r²SCAN ΔSCF run on amorphous InGaZnO4 cooled from the melt at 270 K/ps, In atom (with a share of the trapped electrons; neighbours O at 2.13 and 2.27 Å; H at 2.34 Å; nearest metal Zn at 2.58 Å; 2.34 Å from the defect) at an O vacancy holding one H (charge -1; as H on metal; the missing O was bonded to 2 In and 2 Zn; nearest metals Zn at 1.7 Å, Zn at 1.9 Å, In at 2.7 Å, In at 2.7 Å and Ga at 3.2 Å) (remark: not checked against measurements; a learned potential made the glass; metals trap two of the electrons, and in HSE06 such forms are almost never as stable as charge +1; includes a lasting rearrangement of the glass; without the cell's charged background, about 0.2 eV higher per unit of positive charge) finished: core-level In 3d binding-energy shift (relative to its element's mean in the defect-free film) = 0.32 eV